hydrogen-terminated silicon (110) with one Si-H bond per top-layer atom, etch step (*Si)(*SiH)SiF2 + HCl(g) → (*SiH)SiClF2 + *SiH (HCl breaking the Si-Si back bond; once the site has reacted with 1 HF), 1.25 nm² surface cell | r2SCAN+rVV10 | outward dipole moment of the cell at the TS relative to the unreacted surface -0.09 e Å | q_Hirshfeld(reacting Cl, TS) 0.03 e | q_Hirshfeld(reacting H, TS) 0.03 e | μ⊥(products adsorbed) − μ⊥(initial surface) per cell, positive toward the vacuum -0.17 e Å
Si dangling bond (backed by three C) with P in place of the Si near the interface of SiO2 on the polar faces of 4H-SiC (model 3), in the 4H-SiC, 0.7 Å away from interface 1 with SiO2, Si face (0001) | r²SCAN (remark: one site in one model; shallow levels aren't counted) | trap charge state in equilibrium with EF at Ev of 4H-SiC 1 e | equilibrium defect charge with EF aligned to the bottom of the conduction band of 4H-SiC 0.00 e
amorphous Si3N4 with 4.3 NH2 and 4.3 NH per nm², bis(ethylbenzene)molybdenum adsorbed on a full inhibitor layer of butanal (bound by butanal → C4H8O*; 0.9 per nm²), 1.16 nm² cell | rev-vdW-DF2//r2SCAN+rVV10 (remark: not checked against measurements; crowded by its periodic images; one patch of a glass that a learned potential made; the slab has a lower form) | adsorption energy of the intact molecule, negative when bound -0.94 eV
amorphous-phase InGaZnO4, Ga atom (bonded to 4 O; 2.71 Å from the defect) at interstitial H (charge -1; as H on metal; nearest metals In at 1.8 Å, In at 2.0 Å, Ga at 2.7 Å, Zn at 2.7 Å and Zn at 3.0 Å) | LAK on r2SCAN geometries (remark: such values missed their lab check; a learned potential made the glass; usually not the lowest form at this charge; includes a lasting rearrangement of the glass; the sign means little, as η is near 1) | ⁷¹Ga quadrupole coupling constant (C_Q) 14.5 MHz
N2O adsorbed on hydroxylated anatase TiO2(001), with 4.7 terminal OH per nm², coverage 0.78 per nm², intact | r2SCAN+rVV10 (remark: the real surface's reconstruction is left out) | substrate deformation energy E_def,sub 0.00 eV | E_def(adsorbate) 0.00 eV | interaction energy (E_int) of the distorted fragments, adsorbate and surface -0.37 eV | Ec^nl contribution to E_ads -0.16 eV | change in zero-point energy upon adsorption 0.03 eV | largest harmonic wavenumber of the adsorbed species 2353 1/cm
Si3Ge:Te (P-4m2, 12.5% of Ge sites, [Te] = 1.5×10²¹ cm⁻³), chemically ordered alloy, periodic neutral impurities, r2SCAN lattice of the undoped host, spin-orbit coupling neglected | r²SCAN (remark: not checked against measurements) | shift of the valence band maximum on doping, referenced to the host atomic cores -0.177 eV | valence-band-edge spectral weight after doping 95 % | VBM weight on Te 5.3 % | ΔEC on doping (host-core aligned) -0.530 eV | band-unfolding weight of the CBM state 79 % | Te share of the CB edge 11 %
H atom transfer from adsorbed SiH3Cl to the Si-terminated Mo5Si3(110) surface, leaving SiH2Cl* | rev-vdW-DF2 (remark: the barrier may be too low, as DFT didn't follow the whole path; it probably has a faster way to split) | breaking Si-H bond distance at the TS 1.83 angstrom | TS imaginary mode frequency with a frozen slab (absolute value) 123 1/cm | net atomic Bader charges summed over the adsorbate in the transition state -0.43 e | E_ZPE(TS) − E_ZPE(IS) -0.02 eV
rs-Al0.67Sc0.33N with 2.08 cation% In, σ = 0, single SQS configuration, Al31Sc16InN48 | r²SCAN (remark: not checked against measurements) | a lattice parameter 4.234 angstrom
O adsorbed on Si-terminated NbSi2(10-12), O areal density 1.0 nm⁻², minimum-energy site | rev-vdW-DF2 | O height above the topmost atoms of the clean surface -0.06 angstrom | distance from the oxygen atom to its nearest silicon neighbor 1.72 angstrom | distance from the oxygen atom to its nearest niobium neighbor 2.11 angstrom | AIM atomic charge q_O -1.38 e
bixbyite In2O3, nitrogen in an interstitial position (N_i), charge +1, spin 1, about C1 symmetry, nucleus: In with 5 O at 2.07 to 2.22 Å and 1 N at 2.42 Å, 2.42 Å from the atom with the most spin | HSE06 | NQCC of ¹¹⁵In 138 MHz | η 0.68 | net spin within the atom's Voronoi cell 0.019 electrons | s-projected spin magnetization within the atom's PAW sphere 0.002 electrons | p contribution to the site's PAW-sphere spin magnetisation 0.007 electrons | integrated d spin density inside the atomic PAW sphere 0.010 electrons
a Si dangling bond (backed by three O) near the interface of SiO2 on Si(001) (model 3), 3.6 Å into the amorphous SiO2 from interface 2 | HSE06 (remark: one site in one model; one charge is only metastable; this method missed its lab check) | Et − Ev (0/-1), Si 1.86 eV | thermodynamic transition level (0/-1), energy below the conduction band minimum of Si -0.73 eV | 0/-1 CTL referenced to the VBM of amorphous SiO2 5.78 eV | conduction band minimum of amorphous SiO2 minus the (0/-1) charge transition level 1.69 eV
amorphous In-Ga-Zn oxide (In:Ga:Zn = 3:1:1), O atom (bonded to 3 In; 2.85 Å from the defect) at an O vacancy (charge +2; the missing O was bonded to 2 In, 1 Ga and 1 Zn; nearest metals Zn at 2.1 Å, In at 2.5 Å, In at 2.5 Å, Ga at 2.7 Å and In at 3.5 Å) | r²SCAN (remark: not checked against measurements; a learned potential made the glass; includes a lasting rearrangement of the glass; without the cell's charged background, about 0.2 eV higher per unit of positive charge; with the core hole its sign may differ) | O 1s binding energy shift in the initial-state approximation, relative to the O mean in the pristine film 0.00 eV | initial-state O 1s core-level shift (CLS) from the same atom's binding energy in the pristine structure 0.49 eV
gas-phase reaction Al(CH3CH(CH2)CH3)I2 → Al(CH3CH(CH2)CH3)I + I | r2SCAN-D4//PBE0-D3(BJ) (remark: not checked against measurements) | ΔrH(298 K) 330.3 kJ/mol
dried amorphous SiO2, with strained, exposed Si and 1.4 free OH per nm², reaction O-H* + HfCl4 → O-HfCl3* + HCl (first ligand exchange), 1.45 nm² cell | ωB97M-V//r2SCAN+rVV10 (remark: r2SCAN+rVV10 missed its lab check on barriers; a higher saddle may lie on the way; a lower path may exist; one patch of a glass that a learned potential made) | Ea from the adsorbed state 1.03 eV | transition state energy with respect to the isolated reactants -0.27 eV | barrier for the back reaction of the adsorbed products 0.57 eV | overall activation energy, largest rise from any state to a later one, with desorption included 1.03 eV
amorphous In-Ga oxide (In:Ga = 3:1), Ga atom (bonded to 4 O; 3.43 Å from the defect) at an O vacancy holding one H (charge +1; as H on metal; the missing O was bonded to 3 In and 1 Ga; nearest metals In at 2.1 Å, In at 2.4 Å, In at 2.5 Å, Ga at 3.2 Å and Ga at 3.4 Å) | r²SCAN (remark: not checked against measurements; a learned potential made the glass; includes a lasting rearrangement of the glass; without the cell's charged background, about 0.2 eV higher per unit of positive charge; with the core hole its sign may differ) | Ga 1s binding energy shift in the initial-state approximation, relative to the Ga mean in the pristine film -0.26 eV | initial-state Ga 1s core-level shift (CLS) from the same atom's binding energy in the pristine structure 0.00 eV
gas-phase reaction YCl2(NiPr2) → YCl2 + NiPr2 | a collision-limit estimate on ωB97M-V//PBE0-D3(BJ) (remark: not checked against measurements) | log₁₀ of the upper-bound high-pressure-limit rate coefficient in s⁻¹ at 200 °C -23.1 | log₁₀ of the upper-bound high-pressure-limit rate coefficient in s⁻¹ at 300 °C -15.6 | log₁₀ of the upper-bound high-pressure-limit rate coefficient in s⁻¹ at 400 °C -10.3